PBEsol gives orthorhombic PbSe₄Sn₂Zn (Pmm2) (constrained to the PbSn₂ZnS₄ lattice) a near-Fermi-level density of states (DOS, window half-width ≈ 0.2 eV) of 0.147 states/eV per atom. rSCAN gives tetragonal Co₄P₃Sr (P4/mmm) a near-Fermi-level density of states (DOS, window half-width ≈ 0.2 eV) of 0.415 states/eV per atom. PBEsol predicts that orthorhombic Au₂BiCu₁₀In₃ (Pmmm) has a calculated band gap of 0.0 eV. PBEsol gives rhombohedral Al₂As₇Ga₃In₂ (R3m) an average volume per atom of 24 Å³ per atom. r²SCAN-L gives Ti2Co (I4/mmm) (+1.2% uniaxial strain along [110]) a near-Fermi-level density of states (DOS, window half-width ≈ 0.2 eV) of 0.787 states/eV per atom, an avg. Fermi velocity v_F of 3.309 10⁵ m/s, a spin polarisation near the Fermi level of -1.91 % and a maximum site-projected spin moment of 0.802 μB. Stillinger-Weber (force field) predicts that rhombohedral CdHg₃Te₄ (R3m) has an average volume per atom of 34 Å³ per atom. DD-r²SCANH predicts that monoclinic C₄H₄O₂ (P2₁) (under 2 GPa pressure) has a calculated min. direct gap of 6.763 eV. EAM (force field) predicts that tetragonal CoFe₄Pd (P4/mmm) (remark: doubtful: it relaxed to a cell whose proportions differ from the given one's by over 8%) has an average volume per atom of 12 Å³ per atom. HSE06+D3 gives trigonal Ga₂STe (P3̄m1) (-0.8% uniaxial deformation along [11̄00]) a cell length a of 3.818 Å, a c of 33.16 Å, a mass density of 4.722 g/cm3, an average nearest-neighbor distance of 2.456 Å, a shortest S–X distance (X in the first shell) of 2.397 Å and a d_max from S to its first coordination shell of 2.408 Å. PET-OMat-S (machine-learned potential) gives tetragonal Te₄Ti₅ (I4/m) (+1.6% biaxial strain in (100), no Poisson relaxation) a strain energy E_s of 4.328 meV/atom and a half-trace of the in-plane stress tensor (compression negative) of 1.939 GPa. PET-MAD-S 1.6 (machine-learned potential) predicts that monoclinic CaHg₂MgS₇Zn₃ (Cm) (under 2 GPa pressure) has an average volume per atom of 22 Å³ per atom. PBEsol gives tetragonal C₂CoTi (P4/nmm) an average volume per atom of 9 Å³ per atom. optB88-vdW gives MoPtGe (Pnma) a calculated band gap of 0.0 eV. PBE predicts that orthorhombic IrMn₃Si (P2₁2₁2₁) has an average volume per atom of 13 Å³ per atom. rev-vdW-DF2 gives monoclinic MoS₄Se₂Sn₂ (C2/m) (-1% biaxial strain parallel to (001)) a near-Fermi-level density of states (DOS, window half-width ≈ 0.2 eV) of 0.434 states/eV per atom, a spin polarisation near the Fermi level of 35.55 %, a maximum site-projected spin moment of 0.671 μB, a strain energy E_s of 1.779 meV/atom and a half-trace of the in-plane stress tensor (compression negative) of -1.304 GPa. MACE-MPA-0 (machine-learned potential) gives orthorhombic AlCo₃Rh₃Ta (Amm2) (shear strain of +0.75% between the [001] and [010] directions) a strain energy E_s of 0.187 meV/atom and a shear stress of 0.606 GPa.